Formula & Symmetry & Case & Theory & Remark & Result \\
\hline
Li3AlN2 & Ia-3 & Li on Al's site & r2SCAN with HSE06 band edges & - & free-to-bound emission linewidth at 300 K (electron capture in charge state -1) 0.53 eV \\
Sr$_2$ScGaTe$_5$ (010) surface & Cmc2$_1$, orthorhombic & ScTe-terminated, with Te beneath, from the bulk band edges & HSE & - & electron affinity 4.1 eV \\
WNiP2 & P63/mmc & neutral P vacancy, P-rich & r²SCAN & - & ΔE$_f$ 2.1 eV \\
La$_5$Co$_2$ (001) surface & C2/c, monoclinic & Co-terminated, with La beneath & r²SCAN & - & average surface stress (f$_{xx}$ + f$_{yy}$)/2 (positive in tension) 0.9 N/m \\
YMgCuP$_2$ (10$\bar{1}$2) surface & P3m1, trigonal & P-terminated, with YCu beneath, from the bulk band edges & HSE & - & E$_{vac}$ − E$_{VBM}$ 4.3 eV \\
TbPO4 & I41/amd & interstitial O & DD-RSH-CAM & further charges may be stable; 4f levels left out & E(+/0) - E$_{VBM}$ 2.34 eV; E$_{CBM}$ - E(+/0) 7.66 eV; E(0/2-) - E$_{VBM}$ 5.49 eV; E$_{CBM}$ - E(0/2-) 4.51 eV \\
Ba$_2$TiOF$_6$ & Cc, monoclinic & hydrogen at an interstitial site (H$_{\mathrm{i}}$) & r2SCAN with HSE06 band edges & further charges may be stable & E(+/0) - E$_{VBM}$ 4.00 eV; E$_{CBM}$ - E(+/0) 1.86 eV \\
(Ta$_x$V$_{1-x}$)$_2$O$_5$ (x = 0.125) & C2/c, monoclinic & statistically disordered mixed crystal & r²SCAN & - & mixing enthalpy ΔH$_{mix}$ 6.9 meV atom⁻¹; solid-solution interaction parameter W 0.220 eV per shared site; crystallographic density D$_x$ 4.86 g/cm^3; unit-cell volume increase over the Vegard value 0.6 % \\